- 15R-ZnS in R3m, started as R3m (form 2): LDA (remark: doubtful: it includes the strain energy of another functional's geometry) total energy with respect to the R3m structure (form 1) -0.29 meV atom⁻¹